{"compound": "Ga₂GeMgN₄", "space_group": "No. 31", "system": "neutral N vacancy (V_N)", "method": "DFT (r2SCAN)", "vacancy-induced change in total magnetic moment [μB]": 1}